Within LDA, P42/nmc-phase HfO₂ whose cation sites are 6.25% Ca and whose O sites are 3.12% vacant, the vacancies compensating the dopant (lattice-matched to the polar phase's (001) plane under 0% biaxial strain, own minimum-energy orientation, cation disorder from a single Hf₃₀Ca₂O₆₂ SQS) (remark: the same calculation in r2SCAN+rVV10 missed its lab check; the tetragonal cell is distorted, and is tetragonal only on average) is found to have an average clamped static dielectric constant of 25.8, a static permittivity normal to the film at fixed strain, with its fourfold axis in the film's plane of 27.0, a minimum principal static dielectric constant (clamped, constant strain) of 22.8, an intermediate principal component of the static permittivity tensor (clamped) of 26.7 and a highest principal static relative permittivity at constant strain of 28.0.
a rutile cell of 8 TiO₂ formula units with substitution of 1 Al for Ti and 1 F for O ((101) film with in-plane lattice fixed to IrO₂, most favorable arrangement found, P1 symmetry, in the ideal rutile frame, one domain, fixed-cell response at 0 K) was studied in PBEsol (remark: the same calculation in r2SCAN+rVV10 missed its lab check; for one orientation of the dopants; undoped rutile TiO2 comes out much too soft), where its average static dielectric constant equals 106, its static εr perpendicular to the film surface equals 126, its total (electronic + ionic) dielectric constant along a equals 93.0, its b-axis static dielectric constant equals 76.3 and its c-axis static dielectric constant equals 149.
rutile TiO2 with 1 P for Ti and 1 N for O in 8 formula units (lowest arrangement found, stress-free, space group P1, the ideal rutile cell's axes a ≤ b, single domain at 0 K and fixed strain) was studied in PBEsol (remark: the same calculation in r2SCAN+rVV10 missed its lab check; the cell is polar, so this may be a frozen ferroelectric's response; undoped rutile TiO2 comes out much too soft), where its average static dielectric constant equals 74.9, its total (electronic + ionic) dielectric constant along a equals 56.1, its b-axis static dielectric constant equals 88.5 and its c-axis static dielectric constant equals 80.0.
tetragonal (P42/nmc) ZrO2 with Ge on 6.25% of the cation sites (clamped to the polar phase's (111) plane at 0% biaxial strain, in its own lowest orientation, one quasi-random Zr30Ge2O64 cell) was studied in r2SCAN+rVV10 (remark: this method missed its lab check), where its average clamped static dielectric constant equals 39.5, its static permittivity normal to the film at fixed strain, with its fourfold axis at about 55° to the film's normal equals 40.3, its minimum principal static dielectric constant (clamped, constant strain) equals 19.1, its intermediate principal component of the static permittivity tensor (clamped) equals 47.8 and its highest principal static relative permittivity at constant strain equals 51.5.
Within HSE06, Al/Ta co-substituted Hf₀.₅Zr₀.₅O₂ (monoclinic, P21/c) with cation fractions of 3.12% and 3.12%, respectively (fully relaxed, single Hf₁₅Zr₁₅AlTaO₆₄ SQS) is found to have an average clamped static dielectric constant of 18.5, a minimum principal static dielectric constant (clamped, constant strain) of 15.6, an intermediate principal component of the static permittivity tensor (clamped) of 19.0 and a highest principal static relative permittivity at constant strain of 20.7.
Within LDA, Ca/W co-substituted ZrO₂ (monoclinic, P21/c) with cation fractions of 6.25% and 6.25%, respectively (fully relaxed, single Zr₂₈Ca₂W₂O₆₄ SQS) is found to have an average clamped static dielectric constant of 20.4, a minimum principal static dielectric constant (clamped, constant strain) of 16.6, an intermediate principal component of the static permittivity tensor (clamped) of 21.5 and a highest principal static relative permittivity at constant strain of 23.2.
(La,Ti):ZrO₂, tetragonal P42/nmc, 6.25% La plus 3.12% Ti cation-site substitution with compensating vacancies on 1.56% of O sites (fully relaxed, single Zr₂₉La₂TiO₆₃ SQS) was studied in r2SCAN+rVV10 (remark: this method missed its lab check), where its average clamped static dielectric constant equals 40.7, its minimum principal static dielectric constant (clamped, constant strain) equals 23.1, its intermediate principal component of the static permittivity tensor (clamped) equals 46.1 and its highest principal static relative permittivity at constant strain equals 53.1.
Within LDA, perovskite SrTiO₃:Ga,Ta (1 Ga_Ti + 1 Ta_Ti per 4 f.u.) (lowest arrangement found, stress-free, space group P4/m, pseudocubic axes a ≤ b ≤ c, single domain at 0 K and fixed strain) (remark: the same calculation in r2SCAN+rVV10 missed its lab check; functionals disagree on whether it's polar; omits the quantum motion that keeps real SrTiO3 non-polar) is found to have an average static dielectric constant of 234, a total (electronic + ionic) dielectric constant along a of 70.9, a b-axis static dielectric constant of 70.9 and a c-axis static dielectric constant of 560.